DFT results

1. triclinic ordered Ba3.5Ca0.5Cd in P1: HISS calculated electronic band gap 0.00 eV
2. B1 hafnium nitride, +5.4% shear strain between [110] and [001]: LAK (remark: doubtful) E(ε) − E(0) 12.42 meV/atom
3. rhombohedral NaInSeTe in R3m: vdW-DF-C09 electron effective mass 0.11 m_e
4. trigonal SnVS3Se in P3m1: HSE06 calculated electronic band gap 0.00 eV
5. trigonal TaTi5C4Si2 in P3m1: SevenNet-l3i5 (machine-learned potential) B_0 187 GPa
6. tetragonal Pd2CuAl in P4/mmm: TM cell volume per atom 13.4 Å3/atom
7. tetragonal Cu2CdSnTe4 in I-42m: PET-OMAD-S (machine-learned potential) cell volume per atom 29.6 Å3/atom
8. monoclinic Fr2KIBr2 in C2/m: PBEsol Hill-averaged shear modulus G_H 5.34 GPa, E_Hill 13.87 GPa, highest phonon frequency at q = 0 for the cell used in the calculation 124.2 cm^-1, Fr2KI3–Fr2KBr3 mixing energy (P-3m1 endmembers as reference) 5.436 meV/atom, Voigt-Reuss-Hill Poisson ratio ν_VRH 0.299, longitudinal sound velocity v_l (polycrystalline) 2.026 km s⁻¹